First-principles data

| Compound | System | Functional | Remark | Result |
|---|---|---|---|---|
| amorphous phase of In-Ga-Zn-O with 1:2:1 cation stoichiometry | O atom (bonded to 3 Ga at 1.83 to 1.99 Å), pristine structure from quench run 6 | DFT-r2SCAN | such values missed their lab check; a learned potential made the glass | ¹⁷O quadrupole coupling constant (C_Q) 5.73 MHz; asymmetry parameter of the nuclear quadrupole interaction 0.31 |
| non-crystalline In-Zn oxide of metal composition In:Zn = 2:1 | O atom (bonded to 4 In; 3.99 Å from the defect) at interstitial H (charge -1; as H on metal; nearest metals In at 1.8 Å, In at 1.9 Å, Zn at 2.6 Å, In at 3.2 Å and Zn at 3.5 Å) | DFT-r2SCAN | such values missed their lab check; a learned potential made the glass; usually not the lowest form at this charge | ¹⁷O quadrupole coupling constant (C_Q) -1.31 MHz; asymmetry parameter of the nuclear quadrupole interaction 0.73 |
| amorphous In-Ga oxide (In:Ga = 2:1) | O atom (bonded to 4 In; to 3 In without the defect; 2.41 Å from the defect) at an O vacancy holding one H (charge -1; as H on metal; the missing O was bonded to 2 In and 1 Ga; nearest metals In at 1.6 Å, Ga at 1.8 Å, In at 2.2 Å, In at 3.5 Å and In at 3.5 Å) | LAK on r2SCAN geometries | such values missed their lab check; a learned potential made the glass; it may ionize in a larger cell; metals trap two of the electrons, and in HSE06 such forms are almost never as stable as charge +1 | ¹⁷O quadrupole coupling constant (C_Q) -1.99 MHz |
| non-crystalline Ga-Zn oxide of metal composition Ga:Zn = 1:5 | O atom (bonded to 4 Zn; 3.38 Å from the defect) at an O vacancy (charge 0; the missing O was bonded to 1 Ga and 2 Zn; nearest metals Ga at 1.5 Å, Zn at 1.5 Å, Zn at 1.8 Å, Ga at 3.1 Å and Zn at 3.2 Å) | DFT-r2SCAN | such values missed their lab check; a learned potential made the glass | ¹⁷O quadrupole coupling constant (C_Q) -2.69 MHz; asymmetry parameter of the nuclear quadrupole interaction 0.70 |
| amorphous phase of In-Ga-Zn-O with 1:4:1 cation stoichiometry | O atom (bonded to 1 In and 2 Ga; 3.91 Å from the defect) at an O vacancy (charge +2; the missing O was bonded to 2 Ga and 1 Zn; nearest metals Ga at 2.1 Å, Ga at 2.4 Å, Ga at 2.8 Å, Ga at 3.0 Å and Zn at 3.2 Å) | HSE06 on r2SCAN geometries | such values missed their lab check; a learned potential made the glass | ¹⁷O quadrupole coupling constant (C_Q) 4.88 MHz |
| amorphous phase of In-Ga-Zn-O with 3:2:1 cation stoichiometry | O atom (bonded to 2 In and 1 Zn at 1.94 to 2.08 Å), pristine structure from quench run 4 | DFT-r2SCAN | such values missed their lab check; a learned potential made the glass | ¹⁷O quadrupole coupling constant (C_Q) 5.80 MHz; asymmetry parameter of the nuclear quadrupole interaction 0.17 |
| amorphous In-Zn oxide (In:Zn = 5:1) | O atom (bonded to 3 In and 1 Zn; 1.92 Å from the defect) at an O vacancy (charge +2; the missing O was bonded to 4 In; nearest metals In at 1.8 Å, In at 2.4 Å, In at 2.9 Å, In at 3.0 Å and Zn at 3.2 Å) | DFT-r2SCAN | such values missed their lab check; a learned potential made the glass | ¹⁷O quadrupole coupling constant (C_Q) 3.14 MHz; asymmetry parameter of the nuclear quadrupole interaction 0.58 |
| amorphous Ga-Zn oxide (Ga:Zn = 5:1) | O atom (bonded to 3 Ga and 1 Zn; to 3 Ga without the defect; 3.94 Å from the defect) at an O vacancy (charge +2; the missing O was bonded to 2 Ga and 1 Zn; nearest metals Ga at 2.1 Å, Ga at 2.5 Å, Zn at 2.6 Å, Ga at 2.9 Å and Ga at 3.3 Å) | LAK on r2SCAN geometries | such values missed their lab check; a learned potential made the glass; includes a lasting rearrangement of the glass | ¹⁷O quadrupole coupling constant (C_Q) 4.24 MHz |
| non-crystalline Ga-Zn oxide of metal composition Ga:Zn = 1:1 | O atom (bonded to 1 Ga and 2 Zn at 1.81 to 1.99 Å), pristine structure from quench run 6 | HSE06 on r2SCAN geometries | such values missed their lab check; a learned potential made the glass | ¹⁷O quadrupole coupling constant (C_Q) 5.29 MHz |
| amorphous Ga-Zn oxide (Ga:Zn = 2:1) | O atom (bonded to 3 Ga; 2.62 Å from the defect) at an O vacancy (charge +2; the missing O was bonded to 3 Ga; nearest metals Ga at 2.3 Å, Ga at 2.4 Å, Ga at 2.7 Å, Zn at 2.9 Å and Ga at 3.1 Å) | HSE06 on r2SCAN geometries | such values missed their lab check; a learned potential made the glass; includes a lasting rearrangement of the glass | ¹⁷O quadrupole coupling constant (C_Q) 6.65 MHz |
| amorphous phase of In-Ga-Zn-O with 3:1:1 cation stoichiometry | O atom (bonded to 2 In and 2 Ga; 3.82 Å from the defect) at interstitial H (charge -1; as a hydroxyl; nearest metals Ga at 2.6 Å, Ga at 2.7 Å, In at 2.7 Å, In at 2.8 Å and In at 3.2 Å) | LAK on r2SCAN geometries | such values missed their lab check; a learned potential made the glass; metals trap two of the electrons, and in HSE06 such forms are almost never as stable as charge +1 | ¹⁷O quadrupole coupling constant (C_Q) 4.54 MHz |
| amorphous phase of In-Ga-Zn-O with 2:1:3 cation stoichiometry | O atom (bonded to 1 In and 3 Zn; to 2 In and 2 Zn without the defect; 3.02 Å from the defect) at an O vacancy (charge +2; the missing O was bonded to 1 Ga and 3 Zn; nearest metals Zn at 2.3 Å, Zn at 2.4 Å, Zn at 2.6 Å, Ga at 3.0 Å and Zn at 3.4 Å) | DFT-r2SCAN | such values missed their lab check; a learned potential made the glass | ¹⁷O quadrupole coupling constant (C_Q) 2.23 MHz; asymmetry parameter of the nuclear quadrupole interaction 0.11 |
| amorphous phase of In-Ga-Zn-O with 1:3:6 cation stoichiometry | O atom (bonded to 1 Ga and 3 Zn; 3.17 Å from the defect) at an O vacancy holding two H (charge +2; as one H on metal and a hydroxyl; the missing O was bonded to 4 Zn; nearest metals Zn at 1.8 Å, Zn at 2.1 Å, Zn at 2.7 Å, Zn at 2.9 Å and Ga at 3.5 Å) | DFT-r2SCAN | such values missed their lab check; a learned potential made the glass | ¹⁷O quadrupole coupling constant (C_Q) -0.65 MHz; asymmetry parameter of the nuclear quadrupole interaction 0.87 |
| amorphous Ga-Zn oxide (Ga:Zn = 1:2) | O atom (bonded to 1 Ga and 2 Zn at 1.84 to 1.94 Å) (the lower in coupling of 2 such), defect-free, quenched sample 5 | HSE06 on r2SCAN geometries | such values missed their lab check; a learned potential made the glass | ¹⁷O quadrupole coupling constant (C_Q) 5.53 MHz |
| non-crystalline In-Ga oxide of metal composition In:Ga = 1:2 | O atom (bonded to 1 In and 2 Ga at 1.84 to 2.22 Å), pristine structure from quench run 8 | HSE06 on r2SCAN geometries | such values missed their lab check; a learned potential made the glass | ¹⁷O quadrupole coupling constant (C_Q) 4.66 MHz |
| low-density a-InGaZnO4 model with ρ = 5.53 g·cm⁻³ | O atom (bonded to 2 In, 1 Ga and 1 Zn; to 2 In and 1 Ga without the defect; 3.43 Å from the defect) at an O vacancy with one H 4.3 Å away (charge +1; as H on metal; the missing O was bonded to 3 Ga and 1 Zn; the metals nearest to the vacant site are Ga at 2.1 Å, Zn at 2.2 Å, Ga at 2.4 Å, Ga at 2.5 Å and Ga at 3.1 Å) | LAK on r2SCAN geometries | such values missed their lab check; a learned potential made the glass; the structure isn't a minimum in HSE06 | ¹⁷O quadrupole coupling constant (C_Q) 3.09 MHz |
| non-crystalline In-Ga oxide of metal composition In:Ga = 1:5 | O atom (bonded to 3 Ga; 3.25 Å from the defect) at an O vacancy with one H 2.9 Å away (charge -1; as H on metal; the missing O was bonded to 4 Ga; the metals nearest to the vacant site are Ga at 1.4 Å, Ga at 1.5 Å, Ga at 2.4 Å, Ga at 3.5 Å and Ga at 3.8 Å) | HSE06 on r2SCAN geometries | such values missed their lab check; a learned potential made the glass; metals trap two of the electrons, and in HSE06 such forms are almost never as stable as charge +1 | ¹⁷O quadrupole coupling constant (C_Q) 6.29 MHz |
| amorphous phase of In-Ga-Zn-O with 2:1:2 cation stoichiometry | O atom (bonded to 2 In and 1 Zn; to 2 In, 1 Ga and 1 Zn without the defect; 3.11 Å from the defect) at interstitial H (charge -1; as H on metal; nearest metals Ga at 1.6 Å, Ga at 1.9 Å, Zn at 3.1 Å, In at 3.1 Å and Ga at 3.4 Å) | LAK on r2SCAN geometries | such values missed their lab check; a learned potential made the glass; usually not the lowest form at this charge; includes a lasting rearrangement of the glass | ¹⁷O quadrupole coupling constant (C_Q) 4.28 MHz |
| amorphous phase of In-Ga-Zn-O with 5:1:3 cation stoichiometry | O atom (bonded to 2 In and 2 Zn; 1.72 Å from the defect) at interstitial H (charge -1; as a hydroxyl; nearest metals In at 2.3 Å, Zn at 2.5 Å, In at 2.5 Å, In at 2.7 Å and Zn at 3.0 Å) | HSE06 on r2SCAN geometries | such values missed their lab check; a learned potential made the glass; metals trap two of the electrons, and in HSE06 such forms are almost never as stable as charge +1; includes a lasting rearrangement of the glass | ¹⁷O quadrupole coupling constant (C_Q) 3.10 MHz |
| amorphous phase of In-Ga-Zn-O with 2:3:1 cation stoichiometry | O atom (bonded to 3 In and 1 Ga at 1.98 to 2.29 Å), pristine structure from quench run 4 | HSE06 on r2SCAN geometries | such values missed their lab check; a learned potential made the glass | ¹⁷O quadrupole coupling constant (C_Q) -0.83 MHz |
| a-In2O3 | O atom (bonded to 4 In at 2.08 to 2.51 Å), pristine structure from quench run 6 | DFT-r2SCAN | such values missed their lab check; a learned potential made the glass | ¹⁷O quadrupole coupling constant (C_Q) 2.87 MHz; asymmetry parameter of the nuclear quadrupole interaction 0.14 |
| amorphous In-Zn oxide (In:Zn = 1:3) | O atom (neighbours Zn at 1.86 Å (which has 4 O), Zn at 1.91 Å (5 O), In at 2.04 Å (5 O); H at 2.17 Å; 2.16 Å from the defect) at an O vacancy with one H 2.5 Å away (charge -1; as H on metal; the missing O was bonded to 1 In and 3 Zn; the metals nearest to the vacant site are Zn at 1.5 Å, Zn at 1.7 Å, In at 2.1 Å, Zn at 2.1 Å and Zn at 3.1 Å) | LAK on r2SCAN geometries | such values missed their lab check; a learned potential made the glass; it may ionize in a larger cell; metals trap two of the electrons, and in HSE06 such forms are almost never as stable as charge +1 | ¹⁷O quadrupole coupling constant (C_Q) 4.31 MHz; asymmetry parameter of the nuclear quadrupole interaction 0.37 |
| a-Ga2O3 | O atom (bonded to 3 Ga at 1.86 to 1.89 Å), pristine structure from quench run 5 | HSE06 on r2SCAN geometries | such values missed their lab check; a learned potential made the glass | ¹⁷O quadrupole coupling constant (C_Q) 5.87 MHz |
| non-crystalline In-Zn oxide of metal composition In:Zn = 1:2 | O atom (bonded to 1 In and 3 Zn at 1.97 to 2.05 Å), pristine structure from quench run 5 | HSE06 on r2SCAN geometries | such values missed their lab check; a learned potential made the glass | ¹⁷O quadrupole coupling constant (C_Q) -3.31 MHz |